formula, symmetry, system, theory, remark, result
Li₂CdSiSe₄, I4̄, -1.6% strain applied along the [100] axis, PET-OMat-S (machine-learned potential), without LO-TO splitting, highest Γ-point phonon frequency 399 cm-1
WVS₃Se, P3m1, (0001) plane strained biaxially by +0.5%, HSE06+D3(BJ), -, calculated band-gap energy 0.00 eV